Calculated properties

formula  case  method  bond distance of the new H-Al bond in the product state [angstrom]
otherwise clean AlAs(110)  reaction Ga(C2H5)2* → GaC2H5* + H* + C2H4(g) (β-hydride elimination; the group's β H atom goes to a surface Al atom that is three or more bonds from its site) at two bonded surface atoms (Al-H and As-Ga(C2H5)2), 1.36 nm² cell  r2SCAN+rVV10  1.88